Sr2Pd2Tl (Immm) by DFT-r2SCAN → highest magnetic moment on any atom 0.04 μ_B, J_s 0.04 T, absolute value of the spin polarization at E_F 9 %, energy of the lowest non-ferromagnetic order relative to the ferromagnetic state 6 meV per magnetic atom
Ge:Ga ([Ga] = 10^19.84 cm⁻³) grown at 880 °C by HSE (25% exact exchange in Si, 33% in Ge) defect energies with mass action (remark: in holes, at the solubility limit) → log₁₀ of the upper limit on doping in cm⁻³ 20.71
NbPdSi (Pnma) by DFT-r2SCAN → formation energy -0.71 eV per atom
tetragonal ThFe2Ge2 (I4/mmm) by DFT-r2SCAN → highest magnetic moment on any atom 2.61 μ_B, J_s 0.00 T, absolute value of the spin polarization at E_F 0.0 %, energy of the lowest non-ferromagnetic order relative to the ferromagnetic state -11 meV per magnetic atom